First-principles data

6-cation-layer rutile (P42/mnm) SnO2(100) slab in vacuum, before adsorption
functional: r2SCAN+rVV10
remark: not checked against measurements
cation layer 1 effective coordination number (layers numbered from the surface, mean of top and bottom): 4.9
cation layer 2 effective coordination number (layers numbered from the surface, mean of top and bottom): 6.0
cation layer 3 effective coordination number (layers numbered from the surface, mean of top and bottom): 6.0

a free-standing (010) film of 2 cation layers cut from polar orthorhombic (Pca21) ZrO2, polar axis c, with 2 × (O replaced by 2 F) on each face per 27 Å² cell
functional: r2SCAN+rVV10
remark: not checked against measurements; the film left that phase as it relaxed, and what it became depends on the search
cation layer 1 effective coordination number (layers numbered from the surface, mean of top and bottom): 6.9

vacuum-separated Hf0.5Zr0.5O2 (111) slab containing 5 cation planes and constructed from the non-centrosymmetric orthorhombic structure (space group Pca2_1), P ∥ c, alternating Hf/Zr planes, 1 H2O(ads) per face and 1 H⁺ moved (P+ face → P− face) per 45 Å²
functional: r2SCAN+rVV10
remark: not checked against measurements
effective coordination number (ECN) in cation layer 1, counting from the positively polarised face: 6.0
effective coordination number (ECN) in cation layer 2, counting from the positively polarised face: 6.7
effective coordination number (ECN) in cation layer 3, counting from the positively polarised face: 6.8
effective coordination number (ECN) in cation layer 4, counting from the positively polarised face: 6.8
effective coordination number (ECN) in cation layer 5, counting from the positively polarised face: 6.3

a free-standing (-201) film of 2 cation layers cut from β (C2/m) Ga2O3, indexed on a 12.2 × 3.0 × 5.8 Å cell, bare
functional: r2SCAN+rVV10
remark: not checked against measurements; the film left that phase as it relaxed, and what it became depends on the search
effective coordination number (ECoN) of cation layer 1 from the higher-vacuum-level surface: 3.8
effective coordination number (ECoN) of cation layer 2 from the higher-vacuum-level surface: 4.9

isolated slab with 4 metal-atom layers built from bulk P21/c HfO2 in the (001) orientation, with 2 adsorbed H2O per face in a 26 Å² surface unit cell
functional: r2SCAN+rVV10
remark: not checked against measurements
cation layer 1 effective coordination number (layers numbered from the surface, mean of top and bottom): 6.7
cation layer 2 effective coordination number (layers numbered from the surface, mean of top and bottom): 6.7

a free-standing (01-11) film of 6 cation layers cut from hexagonal (P-3m1) La2O3, indexed on a 3.9 × 3.9 × 6.1 Å cell, 2×1 cell, with 3 × (O replaced by NH) on each face per 55 Å² cell
functional: r2SCAN+rVV10
remark: not checked against measurements
cation layer 1 effective coordination number (layers numbered from the surface, mean of top and bottom): 5.2
cation layer 2 effective coordination number (layers numbered from the surface, mean of top and bottom): 6.0
cation layer 3 effective coordination number (layers numbered from the surface, mean of top and bottom): 5.9

a free-standing (001) film of 6 cation layers cut from brookite (Pbca) TiO2, indexed on a 9.2 × 5.4 × 5.1 Å cell, in-plane lattice relaxed, with areas as cut, bare
functional: r2SCAN+rVV10
remark: not checked against measurements
cation layer 1 effective coordination number (layers numbered from the surface, mean of top and bottom): 4.2
cation layer 2 effective coordination number (layers numbered from the surface, mean of top and bottom): 5.0
cation layer 3 effective coordination number (layers numbered from the surface, mean of top and bottom): 5.7

freestanding (11-20)-oriented film of wurtzite GaN (P63mc, 10 cation layers thick), before adsorption
functional: r2SCAN+rVV10
remark: not checked against measurements
cation layer 1 effective coordination number (layers numbered from the surface, mean of top and bottom): 3.0
cation layer 2 effective coordination number (layers numbered from the surface, mean of top and bottom): 4.0
cation layer 3 effective coordination number (layers numbered from the surface, mean of top and bottom): 4.0
cation layer 4 effective coordination number (layers numbered from the surface, mean of top and bottom): 4.0
cation layer 5 effective coordination number (layers numbered from the surface, mean of top and bottom): 4.0

freestanding (0001)-oriented film of wurtzite ZnO (P63mc, 2 cation layers thick), 2×2 cell, with 1 × (O²⁻ added on the positive face and O²⁻ taken off on the negative face) per 36 Å² cell, faces named by its polarization as cut
functional: r2SCAN+rVV10
remark: not checked against measurements; the film left that phase as it relaxed, and what it became depends on the search; the phase may yet survive in DFT
effective coordination number (ECN) in cation layer 1, counting from the positively polarised face: 3.3
effective coordination number (ECN) in cation layer 2, counting from the positively polarised face: 3.3

a free-standing (0001) film of 6 cation layers cut from wurtzite (P63mc) AlN, 2×2 cell, with 2 × (F⁻ added on the positive face and H⁺ added on the negative face) per 33 Å² cell
functional: r2SCAN+rVV10
remark: not checked against measurements
effective coordination number (ECN) in cation layer 1, counting from the positively polarised face: 3.4
effective coordination number (ECN) in cation layer 2, counting from the positively polarised face: 3.9
effective coordination number (ECN) in cation layer 3, counting from the positively polarised face: 3.9
effective coordination number (ECN) in cation layer 4, counting from the positively polarised face: 3.9
effective coordination number (ECN) in cation layer 5, counting from the positively polarised face: 3.9
effective coordination number (ECN) in cation layer 6, counting from the positively polarised face: 3.8